Computed values

pyrrole adsorbed on bare Ir(111), coverage 0.98 per nm², intact
functional: vdW-DF2
shortest bond from adsorbate C to surface Ir: 2.18 Å